Formula & Symmetry & Case & Theory & Remark & Result & measured \\
\hline
ordered PtS$_{0.6}$Se$_{1.4}$ & Cm & - & rev-vdW-DF2 & - & ΔE$_{f}$ -0.4 eV per atom & - \\
Bi2RuAlO6 & P4/mmm & - & PBEsol & - & electronic density of states near the Fermi level (within about 0.2 eV) 0.361 states/eV per atom & - \\
thallium arsenic selenide (Tl$_{3}$AsSe$_{3}$) & R3m & - & r2SCAN & doubtful & relative permittivity ε$_{r}$ (electronic contribution, averaged over directions) 9.582; orientationally averaged refractive index in the long-wavelength limit 3.095 & refractive index 3.15 (single crystal, at 3390 nm, light polarisation listed as perpendicular, [100] acoustic wave) \\
ordered Sc$_{0.5}$In$_{0.5}$N & R-3m & (0001) in-plane biaxial strain of +1% & PBE & - & atomic volume 12 A^3/atom & - \\
TaNb$_{2}$AsO$_{10}$ & Pm & -2% strain applied along the [010] axis & PBEsol & - & atomic volume 13 A^3/atom & - \\
cadmium manganese titanium oxide CdMnTi$_{2}$O$_{6}$ & R3 & (0001) in-plane biaxial strain of +1.5% & LDA & - & total magnetic moment per atom 0.5 Bohr magnetons per atom & - \\
W$_{3}$VS$_{7}$Se & P3m1 & (0001) in-plane biaxial strain of +2.4% & PBE+D3(BJ) & - & length of lattice vector a 3.243 Å; c-axis length 23.89 Å; density 6.912 g/cm^3; ⟨d$_{NN}$⟩ 2.419 Å; minimum first-shell distance around S 2.369 Å; maximum distance from S to its first-shell neighbors 2.426 Å & - \\
Zr2HfSiO8 & I-4m2 & - & revPBE & doubtful: it includes the strain energy of another functional's geometry & ΔE$_{f}$ -3.0 eV per atom & - \\